Calculated properties

Sr2BiIn3O8 (space group R3m) by r2SCAN -> 5p-projected electron count per In site in the occupied bands 0.7, occupied In 5p band center relative to the valence band maximum -2.92 eV, 2p-projected electron count per O site in the occupied bands 5.0, occupied O 2p band center relative to the valence band maximum -2.01 eV
Mg14NiFeO16 (space group Pmmm) by r²SCAN+U -> energy above the hull (EAH) 9 meV per atom, theoretical density 3.95 g/cc
Sr3CaRe2N6 (space group P-3m1) by r2SCAN -> ab-plane hole mass 1.9 m₀, hole effective mass along the c axis 1.8 m₀
Ca2CeVO6 (space group P21/c) by r²SCAN+U -> mean Bader atomic volume of calcium 11.8 Å3, mean Bader atomic volume of cerium 15.2 Å3, mean Bader atomic volume of vanadium 6.9 Å3, mean Bader atomic volume of oxygen 13.6 Å3